Computed values

1. TaOS (Cmmm), at 8 GPa: GGA-PBE volume 15.0 Å3/atom
2. Ru4GeSi (P-6m2): MACE-MPA-0 (machine-learned potential) (remark: without LO-TO splitting) highest phonon wavenumber at q = 0 (without LO–TO splitting) 309 cm-1
3. ErTlSeTe (R3m): GGA-PBE volume 32.1 Å3/atom
4. ZnSiO<sub>3</sub> (C2/m), -0.75% uniaxial strain along [010]: PW91 (remark: doubtful) hole effective mass (harmonic mean over directions) 2.117 m₀
5. GeSb2SeTe3 (Imm2): PET-OMAD-S (machine-learned potential) lowest zone-centre optic mode frequency (negative when imaginary) -92.37 cm-1
6. ZrPdS<sub>4</sub> (P2/m), +1.2% biaxial strain in the (100) plane: rVV10 volume 21.2 Å3/atom
7. Sc5AlN6 (C2/m), +2.25% uniaxial strain along [100], other dimensions held: r2SCAN meta-GGA average distance from each atom to its closest neighbor 2.204 Å, minimum distance from Sc to its nearest neighbors 2.216 Å, longest Sc–neighbour distance in the first coordination sphere 2.300 Å
8. AuAl (R-3m): DFT-LDA stiffness matrix element C13 131.7 GPa, stiffness matrix element C33 265.9 GPa, stiffness matrix element C44 61.21 GPa, ν<sub>H</sub> 0.400
9. MnFe (P4/mmm), +2.4% uniaxial strain along [001], other dimensions held: MEAM (force field) E(ε) − E(0) 3.932 meV/atom, applied uniaxial stress (σ > 0 for tension) 4.267 GPa
10. defect chalcopyrite CdAl2S4 (I-4): GGA-PBEsol (remark: doubtful) hole effective mass (harmonic mean over directions) 1.968 m₀
11. Na2TiMoO6 (#123): GGA-PBE polycrystalline shear modulus in the Voigt-Reuss-Hill approximation 96.34 GPa, Hill-averaged Young's modulus 242.9 GPa, stiffness matrix element C11 387.6 GPa, stiffness matrix element C12 73.87 GPa, stiffness matrix element C13 70.25 GPa, stiffness matrix element C33 324.9 GPa
12. TiAsCl (P3m1): DFT-LDA bulk modulus B<sub>0</sub> 39 GPa
13. HfSnO<sub>4</sub> (Pmma): r2SCAN+D3(BJ)-ATM electron band mass 0.75 m₀
14. HfO2 (Pca21): DFT-LDA (remark: doubtful: it includes the strain energy of another functional's geometry) ΔE (vs. P21/c phase) 11.21 meV/atom
15. 1T-HfSe<sub>2</sub> (P-3m1): PBE+D3(BJ) volume 24.2 Å3/atom
16. Mn2Fe5Pt (Amm2), on the lattice of Mn2Fe5Ni: GGA-PBE magnetic moment per atom 1.67 Bohr magnetons per atom